{"formula": "Si hopping along Si³⁺-O-Si⁴⁺ at a Si(001)/SiO2 interface, model A (across 1: Si-O-Si 118°)", "xc": "PET-MAD (a learned potential)", "formation energy referenced to the atom in crystalline Si [eV]": 4.33, "diffusion barrier [eV]": 0.843}
{"formula": "O-covered Au(111) under a strain of +2%", "xc": "r²SCAN (VASP)", "adsorption energy ΔE_O at θ = 1/4 ML [eV]": -0.312, "ΔΦ at 1/4 ML [eV]": 0.49}
{"formula": "O adsorbed on a Pt/Ir/Pt(111) sandwich structure strained by -2.7%", "xc": "PET-MAD (a learned potential)", "adsorption energy ΔE_O at θ = 1/4 ML [eV]": -2.00, "differential O adsorption energy from 1/4 to 1/2 ML [eV]": -1.23, "differential O adsorption energy from 1/2 to 1 ML [eV]": 0.112, "perpendicular stretch frequency ν_⊥ of O adatoms at 1/4 ML [cm⁻¹]": 484}
{"formula": "Pb migration along Si³⁺-O-Si⁴⁺ at the Si(110)/SiO2 interface under -0.1% strain (model A, across site 18, Si-O-Si angle 143°)", "xc": "PET-MAD (a learned potential)", "formation energy referenced to the atom in crystalline Si [eV]": 1.84, "reaction energy ΔE for the diffusion step [eV]": 0.0245}
{"formula": "substitutional In on Si site 2 (4 Ti and 4 Si neighbors) in the film of the amorphous Ti0.50Si0.50/Si contact (sample 3)", "xc": "PET-MAD (a learned potential, unrelaxed)", "E_seg (bulk → site) [eV]": -0.236}
{"formula": "O on a monolayer Re skin over a W interlayer on Re(0001)", "xc": "PET-MAD (a learned potential)", "adsorption energy ΔE_O at θ = 1/4 ML [eV]": -5.08, "differential O adsorption energy from 1/4 to 1/2 ML [eV]": -4.82, "differential O adsorption energy from 1/2 to 1 ML [eV]": -3.86, "perpendicular stretch frequency ν_⊥ of O adatoms at 1/4 ML [cm⁻¹]": 536}
{"formula": "B replacing Si in atomic layer 3 of the interface between amorphous Ti0.50(Si,Ge)0.50 and Si0.5Ge0.5 (site 3, coordinated to 4 Si, wide sample 6)", "xc": "a tunnelling model on r²SCAN (VASP, relaxed)", "log10(ρc [Ω·cm²])": -9.29}
{"formula": "a Σ3 twist (110) grain boundary in Co, second form, with B in hole 1 and S in hole 2", "xc": "PET-OMATPES (a learned potential)", "segregation energy normalized by the number of defects [eV]": -1.52, "grain boundary excess energy [J m-2]": -0.683, "excess volume per unit grain boundary area [Å]": 0.802}
{"formula": "σ-bond insertion of AlF into H3Si–F", "xc": "ωB97M-V (PySCF, def2-TZVPD)", "binding energy of the pre-reaction complex [kJ mol⁻¹]": 14.31, "product energy relative to separated reactants [kJ mol⁻¹]": -98.60}
{"formula": "Ge hopping along Si⁴⁺-O-Si⁴⁺ in amorphous SiO2 with an oxygen vacancy (across 44: Si-O-Si 162°) at +4.0% strain", "xc": "PET-MAD (a learned potential)", "formation energy referenced to the atom in crystalline Si [eV]": 3.13, "reaction energy ΔE for the diffusion step [eV]": -0.189}
{"formula": "germanium jump along Si¹⁺–Se–Si⁴⁺ with selenium on the oxygen site at the +4.0%-strained Si(110)/SiO2 interface (model A, across the 150° Si–O–Si bridge at site 28)", "xc": "PET-MAD (a learned potential)", "reaction energy ΔE for the diffusion step [eV]": 0.202, "diffusion barrier [eV]": 0.815}
{"formula": "Al for Si in plane 1 (site 3, with 2 Ti and 3 Si as neighbours) at a contact of amorphous Ti0.50Si0.50 on Si, sample 10", "xc": "a tunnelling model on r²SCAN (VASP, relaxed)", "log10(ρc [Ω·cm²])": -8.77}
{"formula": "substitutional Sn on Si site 3 (5 Ti and 2 Si neighbors) in the film of the amorphous Ti0.50Si0.50/Si contact (sample 23)", "xc": "r2SCAN", "V_doped − V_undoped [Å^3]": 4.16, "energy remaining after the dopant is removed [eV]": 0.00025, "magnitude of the volume change remaining once the dopant is removed [Å^3]": 0.12}
{"formula": "C hopping along Si⁰-Ge(for Si³⁺)-NH(for O) at a Si(110)/SiO2 interface, model D (entry 28: Si-Si 2.34 Å, Si-O-Si 139°)", "xc": "HSE06", "formation energy referenced to the atom in crystalline Si [eV]": 1.36, "reaction energy ΔE for the diffusion step [eV]": 1.81}
{"formula": "Σ7(123) grain boundary in Co, second form, with S in hole 1 and P in hole 2", "xc": "PET-OMATPES (a learned potential)", "segregation energy normalized by the number of defects [eV]": -1.58, "grain boundary excess energy [J m-2]": -0.654, "excess volume per unit grain boundary area [Å]": 1.13}
{"formula": "oxygen on +7%-strained Ru_ML/Ir(111)", "xc": "the mean of r²SCAN and BEEF-vdW", "adsorption energy ΔE_O at θ = 1/4 ML [eV]": -3.33, "differential O adsorption energy from 1/4 to 1/2 ML [eV]": -2.57, "ΔΦ at 1/4 ML [eV]": 0.26, "perpendicular stretch frequency ν_⊥ of O adatoms at 1/4 ML [cm⁻¹]": 415, "energy cost of switching the first and second atomic layers with O on the surface [eV per atom]": 0.19}
{"formula": "Ga for Ge in plane 1 (site 3, with 1 Ti, 2 Ge and 1 Si as neighbours) at a contact of amorphous Ti0.33(Si,Ge)0.67 on Si0.5Ge0.5, sample 2", "xc": "r²SCAN (VASP, relaxed)", "E_seg (bulk → site) [eV]": -0.159, "change in electron barrier height (ΔΦ_B,n) [eV]": 0.140, "V_doped − V_undoped [Å^3]": -2.48}
{"formula": "BCl insertion into H3Si-SiH2Cl", "xc": "MP2 (Psi4)", "barrier to insertion [kJ mol⁻¹]": 13.40, "product energy relative to separated reactants [kJ mol⁻¹]": -234.48, "S–T gap of the attacking species [kJ mol⁻¹]": 217.95}
{"formula": "Li hopping along O-Si⁴⁺-O at a Si(001)/SiO2 interface, model B (around 21: Si-O-Si 150° and 141°) at -1.5% strain with charge +1", "xc": "HSE06", "E_f (relative to the atom in c-Si and the same-charge host) [eV]": -1.95, "reaction energy ΔE for the diffusion step [eV]": -0.552, "diffusion barrier [eV]": 0}
{"formula": "O2 on V(110), with oxygen at 1/4 ML", "xc": "the mean of r²SCAN and BEEF-vdW", "dissociation barrier of O2 [eV]": 0.00, "O2 adsorption energy (dissociative) [eV]": -9.79, "Φ before O2 adsorption [eV]": 4.77}
{"formula": "interfacial H hopping in Si(001)/SiO2 (model A, charge state +1, path Si⁰-Si¹⁺-O, entry 16: r(Si-Si) = 2.34 Å, θ(Si-O-Si) = 139°)", "xc": "PET-MAD (a learned potential)", "E_f (relative to the atom in c-Si and the same-charge host) [eV]": -0.174, "reaction energy ΔE for the diffusion step [eV]": -0.281}
{"formula": "S for Ge in plane 1 (site 3, with 1 Ti and 3 Si as neighbours) at a contact of amorphous Ti0.50(Si,Ge)0.50 on Si0.5Ge0.5, sample 21", "xc": "r²SCAN (VASP, relaxed)", "E_seg (bulk → site) [eV]": -2.60, "change in electron barrier height (ΔΦ_B,n) [eV]": 0.0261, "V_doped − V_undoped [Å^3]": 8.77}
{"formula": "S-doped Ru (10-15) GB (interstitial site 2)", "xc": "PET-MAD (a learned potential)", "segregation energy normalized by the number of defects [eV]": -1.37, "excess volume per unit grain boundary area [Å]": 0.436}
{"formula": "Be hopping along Si³⁺-O-Si⁴⁺ at a Si(001)/SiO2 interface, model A (across 12: Si-O-Si 140°)", "xc": "PET-MAD (a learned potential)", "reaction energy ΔE for the diffusion step [eV]": 0.254, "diffusion barrier [eV]": 2.21}
{"formula": "oxygen on Rh(111) at +3% strain", "xc": "the mean of r²SCAN and BEEF-vdW", "adsorption energy ΔE_O at θ = 1/4 ML [eV]": -2.06, "differential O adsorption energy from 1/4 to 1/2 ML [eV]": -1.66, "differential O adsorption energy from 1/2 to 1 ML [eV]": -1.13, "ΔΦ at 1/4 ML [eV]": 0.41, "perpendicular stretch frequency ν_⊥ of O adatoms at 1/4 ML [cm⁻¹]": 409, "energy cost of switching the first and second atomic layers with O on the surface [eV per atom]": 0.00}
{"formula": "As substituting for Si in atomic layer 1 of the interface between amorphous Mo0.33Si0.67 and Si (site 1, coordinated by 1 Mo and 4 Si, sample 1)", "xc": "r²SCAN (VASP, unrelaxed)", "E_seg (bulk → site) [eV]": -0.14, "change in electron barrier height (ΔΦ_B,n) [eV]": -0.131}
{"formula": "substitutional C at Ge site 17, coordinated by 5 Ti, 1 Ge and 3 Si, on the film side of the a-Ti0.50(Si,Ge)0.50/Si0.5Ge0.5 interface (wide sample 3)", "xc": "r²SCAN (VASP, relaxed)", "E_seg (bulk → site) [eV]": -1.69, "change in electron barrier height (ΔΦ_B,n) [eV]": -0.014, "V_doped − V_undoped [Å^3]": -12.7}
{"formula": "As for Ge in the film (site 1, with 5 Ti and 1 Ge as neighbours) at a contact of amorphous Ti0.50(Si,Ge)0.50 on Si0.5Ge0.5, sample 13", "xc": "PET-MAD (a learned potential, unrelaxed)", "E_seg (bulk → site) [eV]": -0.687}
{"formula": "second structural variant of the Σ19(116) boundary in molybdenum with carbon segregated to interstitial position 1", "xc": "r²SCAN (CP2K, on a learned potential's structure)", "grain boundary specific resistivity [fΩ m²]": 0.911}
{"formula": "Σ3(111) GB in pure Co", "xc": "r²SCAN (our DFT code, on a learned potential's structure, mesh ang: 32, transmission mesh ang: 200)", "grain boundary specific resistivity [fΩ m²]": 0.2193}
{"formula": "a Σ11(113) grain boundary in Cu with C in hole 1 and C for its roomy atom and its tight atom taken out, in a 3-fold cell", "xc": "LDA (SIESTA, on a learned potential's structure, basis: double-ζ polarised)", "grain boundary specific resistivity [fΩ m²]": 0.7627}
{"formula": "Sb-doped a-Pt0.50Si0.50/Si contact (sample 1, dopant on Si site 1 in plane 4, with 4 Si neighbors)", "xc": "r2SCAN", "V_doped − V_undoped [Å^3]": 7.93, "energy remaining after the dopant is removed [eV]": 0.00061, "magnitude of the volume change remaining once the dopant is removed [Å^3]": 0.21}